Calculated properties

compound; symmetry; system; theory; remark; result
(001)-oriented monoclinic ZrO2 after surface hydroxylation (7.5 × 10¹⁴ OH/cm² in bridging sites); -; "N atom (in C12H29N3Ta; bonded to 2 C and Ta) of the adsorbed product of the step O-H* + Ta(NtBu)(NEt2)3 → O-Ta(NtBu)(NEt2)2* + HNEt2, coverage 0.93 per nm²"; r²SCAN+rVV10; the product may have lower forms; "shortest bond length N-C 1.46 Å; longest bond length N-C 1.47 Å; bond length N-Ta 2.02 Å; height above the adsorbate-free surface's top heavy atom 2.6 Å"
B-Nb2O5; C2/c; interstitial Cr; DD-RSH-CAM; -; "distance from the Cr atom to its nearest neighbour, O (charge +5) 1.88 Å; distance from the Cr atom to its nearest neighbour, O (charge +3) 1.92 Å; distance from the Cr atom to its nearest neighbour, O (charge +2) 1.93 Å; distance from the Cr atom to its nearest neighbour, O (charge +1) 1.94 Å; distance from the Cr atom to its nearest neighbour, O (charge 0) 1.94 Å"
excess Ba atom dissolved in porous OSG (SiCOH) at two methyl groups per three Si; -; charge +2, mean over cells; DD-PBE0 on r²SCAN geometries; "not checked against measurements; the glass is a bond-switching model"; barrier to migrate 10 Å from its lowest site 1.38 eV
reaction Ni(iPr-amd)* → Ni* + iPr-amd* on Ni/Si-terminated NiSi(010) (axes b < a < c); -; iPr-amd: N,N'-diisopropylacetamidinate; rev-vdW-DF2; this method missed its lab check; activation barrier from the adsorbed reactant 0.98 eV
cubic boron monoarsenide; -; Ni atom occupying a B lattice site, net spin 3 μB at charge 0 and 2 μB at charge -1; r²SCAN; such energies were too low in their lab check; "vertical emission energy if radiative (electron capture at charge 0) 0.68 eV; vertical photoionization energy (electron release from charge -1) 0.98 eV; vertical emission energy if radiative (hole capture at charge -1) 0.40 eV; vertical photoionization energy (hole release from charge 0) 0.70 eV"
dissociation of adsorbed CO2 to adsorbed CO and O on Sc/Si-terminated ScSi(010) (unit cell with c < a < b); -; -; optB88-vdW//rev-vdW-DF2; not checked against measurements; reaction energy (each species adsorbed separately) -0.27 eV
O absorbed interstitially below the stepped Rh(211) surface; -; the most weakly bound atom of an adsorbed layer of 9.9 O atoms/nm² (7 per cell), with the others left on the surface, most stable site 2.15 to 4.3 Å deep; rev-vdW-DF2; -; "largest displacement of a host atom (in the cell, from all its O atoms together) 0.39 Å; strain energy of the host lattice (in the cell, from all its O atoms together) 2.88 eV"
bare Mo(110); -; "C atom (bonded to 2 H, N and C; one of 4 alike) of intact adsorbed SiH2(NEt2)2, coverage 0.65 per nm²"; RPBE ΔSCF on r²SCAN+rVV10 geometries; "its lab check passed, but had no case like this; at best metastable, as a reacted form is lower"; core-level C 1s binding energy (from the Fermi level, calibrated to one measured line) 285.73 eV
gaseous Zr(tBu)(OMe)3; -; name: (tert-butyl)trimethoxozirconium; ωB97M-V without VV10//ωB97X-D3(BJ); -; dipole moment 1.88 D
Ni2Si (dinickel silicide); No. 62; vacancy-mediated Li diffusion, on Ni's site, paired with a vacancy of Ni, axes b < a < c; optB86b-vdW on r²SCAN geometries; the same calculation in r2SCAN missed its lab check; activation energy of diffusion at a fixed vacancy concentration 1.20 eV
TS-4 in the hydrolysis of SiGe in pure water, modelled as Si-Ge bond cleavage in the Si(OH)3-Ge(GeH3)3 cluster; -; "3 further explicit waters, in pure water, associative path; at this point: H transfer"; ωB97M-V/SMD//B3LYP-D4; -; "intrinsic atomic orbital charge on the central Si 1.96 e; intrinsic atomic orbital charge on the leaving Ge -0.31 e"
diamond cubic Si; Fd-3m; Bi on Si's site next to interstitial Si, net spin 0 μB at charge +1 and 1 μB at charge 0, in a metastable form at charge +1; HISS; "it has rearranged away from the named sites; this method missed its lab check"; "transition level above valence band (+1/0) 0.44 eV; transition level below conduction band (+1/0) 0.97 eV"
HfO2:S in the polar Pca21 orthorhombic phase, 6.25% anion-site substitution; -; stress-free, Hf32O60S4 cell, single domain, axis 1 the long one and 3 along the polarization as counted from fluorite; r²SCAN+rVV10; not checked against measurements; "elastic constant C44 60 GPa; elastic constant C55 95 GPa; elastic constant C66 130 GPa"
wurtzite aluminium nitride; No. 186; Hf atom occupying an Al lattice site neighboring a Ca atom occupying an Al lattice site, charge +1, spin 1/2, about C1 symmetry, nucleus: Ca with 5 N at 2.16 to 2.76 Å, part of the defect, 2.19 Å from the atom with the most spin; HSE; the isotropic part lacks core polarization; "isotropic ⁴³Ca hyperfine coupling a -17.9 MHz; axial ⁴³Ca hyperfine coupling b (A∥ = a + 2b) -8.93 MHz"
polar Pca2₁ HfO2 with cation-site fractions of 6.25% La and 6.25% Ta; -; (001) film at 0% biaxial strain, one quasi-random Hf28La2Ta2O64 cell, uniform polarization reversal through the tetragonal structure; r²SCAN+rVV10; the tetragonal structure is distorted; "volume per cation site (at the transition state) 33.84 Å³; theoretical band gap (at the transition state) 4.30 eV"
vapor-phase Sn(GeH3)Cl3 splitting into neutral SnCl3 and GeH3 fragments; -; -; CCSD(T)//ωB97X-D3(BJ); not checked against measurements; bond dissociation energy at 0 K 2.71 eV